First-principles data

Within HSE06 on r2SCAN geometries, an In atom (bonded to 5 O; 3.09 Å from the defect) at an O vacancy (charge 0; the missing O was bonded to 2 In and 1 Ga; nearest metals In at 1.9 Å, In at 1.9 Å, Ga at 3.0 Å, In at 3.1 Å and Ga at 3.5 Å) in amorphous InGaZnO4 (remark: such values missed their lab check, which had only other elements; a learned potential made the glass) is found to have a quadrupole coupling C_Q of ¹¹⁵In of 293 MHz.